Computed values

crystal & symmetry & case & functional & remark & result \\
\hline
the gas-phase reaction B(NEt2)3 + NH3 → B(NH2)(NEt2)2 + HNEt2 & - & - & transition-state theory on r2SCAN-D4//PBE0-D3(BJ) & not checked against measurements; the barrier from the reactants' complex may be much higher & log10 of the pseudo-first-order rate constant in s⁻¹ at 100 Pa of co-reactant and 200 °C -10.6; log10 of the pseudo-first-order rate constant in s⁻¹ at 100 Pa of co-reactant and 300 °C -8.3; log10 of the pseudo-first-order rate constant in s⁻¹ at 100 Pa of co-reactant and 400 °C -6.6 \\
monoclinic HfO2 & #14 & vacancy on the hafnium sublattice (VHf), net spin 1 μB at charge +1 and 0 μB at charge 0 & r2SCAN & the same atoms are lower as another defect; this method missed its lab check & E(1+/0) - E_VBM 0.11 eV; E_CBM - E(1+/0) 4.48 eV \\